Calculated properties

According to LDA on PBEsol geometries, randomly distributed C interstitials in Co in #194 (c = 3.1/100 per lattice site, FM starting guess) has a mean size of an atom's magnetic moment of 1.41 μB and a largest size of an atom's magnetic moment of 1.59 μB.